Calculated properties

Sn2Si3Ge5 (R3m), C substituting for Ge (site 4 of 5), 5% C by PBE → lattice constant a 4.090 Å, lattice constant c 50.30 Å, mean distance from the doped site to its 4 nearest neighbours 2.158 Å, change in volume per atom -3.101 %
C49-titanium disilicide (001) surface, 7.1 Å film by PBE → density of states within about 0.2 eV of the Fermi level 0.448 states/eV per atom
monoclinic palladium selenite (PdSeO3) (P2_1/m), 2D form, 2 layers by rev-vdW-DF2 → hole mass (harmonic mean over directions) 1.831 m_e
monoclinic BiSb3Te6 (Cm), Sc-on-Sb substitution (site 2 of 3), 1 in 9 by r²SCAN (remark: doubtful: it includes the strain energy of another functional's geometry) → substitution energy -3.22 eV
orthorhombic Ga3InSbAs3 (Amm2) by PBE → energy of formation -0.22 eV per atom
orthorhombic Cd2SeTe (100) surface (Pmn2_1), 6.7 Å film by PBEsol → ionization potential 5.62 eV
hexagonal WTaC2 (P-6m2) by LDA → volume 10.7 Å³ per atom
tetragonal CdPbSeS (I-4m2) by r²SCAN (remark: doubtful: the cell and its end members may not have kept one structure) → energy of mixing from PbCdS2 and PbCdSe2 in the P4/mmm structure 7.810 meV/atom